Calculated properties

## an As vacancy near the interface of Al2O3 on In-terminated InAs(001), 2.0 Å into the InAs from interface 1, the upper cation-terminated (001) face of InAs against Al2O3
HSE06 results
remark: one site in one model; one charge is only metastable; a nearby site is lower; a lower state of another sort isn't counted; includes a wider rearrangement of the stack; the defect moves or rebonds away from this site; this method missed its lab check
transition level above valence band of InAs (+1/0): 1.11 eV
transition level above valence band of InAs (+1/-1): 1.07 eV